Q: What does WC give for Ca3Sc2O6 in I4/mmm, #139?
A: The cell volume per atom is 13.6 Å³/atom.

Q: What does PET-OMat-S (machine-learned potential) give for CrIr5As in P4/mmm, #123?
A: The enthalpy of formation is -0.06 eV per atom.